Calculated properties

Calculations on Cd₃HgS₄ (space group Cm) with PET-OMAD-S (machine-learned potential) yield a cell volume per atom of 24.9 A^3/atom.